formula & symmetry & theory & result \\
\hline
Cu2ZrSc & Cmcm & r2SCAN & magnitude of CQ(Zr) 8.39 MHz; frequency of the uppermost Zr NQR line 2.38 MHz \\
Zn3Pt4ScLa2 & P-4m2 & r2SCAN & magnitude of CQ(Sc) 4.94 MHz; frequency of the uppermost Sc NQR line 1.06 MHz \\
RuScSb & Pnma & r2SCAN & magnitude of CQ(Ru) 77.7 MHz; frequency of the uppermost Ru NQR line 20.9 MHz; EFG tensor eigenvalue Vzz for Sb 8.87 ×10²¹ V/m²; quadrupole asymmetry parameter for antimony 0.10; magnitude of CQ(Sb) 116 MHz; frequency of the uppermost Sb NQR line 34.9 MHz \\
Au7Ca2Ge & P-4m2 & r2SCAN & magnitude of CQ(Ge) 26.9 MHz; frequency of the uppermost Ge NQR line 4.48 MHz \\
HfTiCN & R3m & r2SCAN & magnitude of CQ(N) 0.146 MHz; frequency of the uppermost N NQR line 0.110 MHz \\
ordered Ba0.5Sr0.5Ge & Pmc21 & r2SCAN & magnitude of CQ(Sr) 41.9 MHz; frequency of the uppermost Sr NQR line 6.98 MHz \\
HfTiO4 & P-1 & r2SCAN & magnitude of CQ(Ti) 29.3 MHz; frequency of the uppermost Ti NQR line 6.20 MHz \\
CdCuCs2Br6 & I4/mmm & r2SCAN+U+rVV10 & magnitude of CQ(Cu) 54.3 MHz; frequency of the uppermost Cu NQR line 27.2 MHz; EFG tensor eigenvalue Vzz for Cd -14.5 ×10²¹ V/m²; quadrupole asymmetry parameter for cadmium 0.00 \\
Ir2Rh3La2B4 & Fmmm & r2SCAN & magnitude of CQ(B) 0.752 MHz; frequency of the uppermost B NQR line 0.391 MHz \\
PbLi2Rb2O4 & C2/m & r2SCAN & magnitude of CQ(Li) 0.140 MHz; frequency of the uppermost Li NQR line 0.073 MHz; EFG tensor eigenvalue Vzz for Pb 20.3 ×10²¹ V/m²; quadrupole asymmetry parameter for lead 0.89 \\
CrVTi & I4mm & r2SCAN & magnitude of CQ(V) 1.62 MHz; frequency of the uppermost V NQR line 0.348 MHz; EFG tensor eigenvalue Vzz for Cr 0.84 ×10²¹ V/m²; quadrupole asymmetry parameter for chromium 0.00; magnitude of CQ(Cr) 3.06 MHz; frequency of the uppermost Cr NQR line 1.53 MHz \\
Gd2CaO4 & Cmcm & r2SCAN & magnitude of CQ(Gd) 387 MHz; frequency of the uppermost Gd NQR line 209 MHz \\
GaMg2CuS4 & I-42m & r2SCAN & magnitude of CQ(Mg) 1.85 MHz; frequency of the uppermost Mg NQR line 0.554 MHz; EFG tensor eigenvalue Vzz for Ga 0.67 ×10²¹ V/m²; quadrupole asymmetry parameter for gallium 0.00; magnitude of CQ(Ga) 2.78 MHz; frequency of the uppermost Ga NQR line 1.39 MHz \\
Al5NbTi2 & I4/mmm & r2SCAN & magnitude of CQ(Nb) 23.3 MHz; frequency of the uppermost Nb NQR line 3.88 MHz \\
Ni2BaAsP & I4mm & r2SCAN & magnitude of CQ(Ni) 4.69 MHz; frequency of the uppermost Ni NQR line 2.34 MHz; EFG tensor eigenvalue Vzz for As 2.50 ×10²¹ V/m²; quadrupole asymmetry parameter for arsenic 0.00; magnitude of CQ(As) 18.8 MHz; frequency of the uppermost As NQR line 9.41 MHz \\
La3Mg2Co2 & C2/m & r2SCAN & magnitude of CQ(Co) 35.0 MHz; frequency of the uppermost Co NQR line 7.06 MHz \\